[r²SCAN ΔSCF on r²SCAN+rVV10 geometries] clean, distorted cubic TaN(100) surface, surface Ta atom (bonded to 5 N and H, and to C of the adsorbate; 0.6 Å below the adsorbate-free surface's top heavy atom) beside intact adsorbed AlMe2(OiPr), adsorption density 0.65 nm⁻² (remark: its lab check passed, but had no case like this; the thin slab distorts; the surface is metastable, as it has a lower form; the slab is probably too thin, so it may be 0.4 eV off): ΔBE(Ta 4f7/2) vs. the substrate peak = -0.15 eV, Ta 4f7/2 initial-state shift vs. the substrate line = -0.24 eV, final-state contribution to the Ta 4f7/2 core-level shift relative to the substrate peak = 0.09 eV